DFT results

* antifluorite K2Te(110) surface, top layer a half-occupied layer of K2Te, then K2Te: r²SCAN+rVV10 outer atoms move out from slab middle (Te) -0.12 Å, outer atoms move out from slab middle (K) -0.03 Å
* CuCoO3(01-12) surface (space group R-3), top layer 2 O, then CuCo, from the bulk band edges: r²SCAN+U electron affinity 5.36 eV
* C8H4F3N (space group P2_1/c), vacant F site, Wyckoff position 4e at (0.2, 0.61, 0.25): r²SCAN+rVV10 with HSE06 band edges (remark: further charges may be stable) unpaired electrons (charge +1) 0.00, unpaired electrons (charge 0) 1
* TiCuxIr1−xSi (x = 0.5) (space group Pnma), configurationally random alloy: r²SCAN mixing energy -2.2 meV/atom, interaction parameter -0.027 eV per shared site, density 8.03 g/cm³, volume above Vegard's law 0.2 %